Cu2AlBS4 (space group I-42m) by r2SCAN+rVV10 → total magnetic moment per atom 0.00 μ_B/atom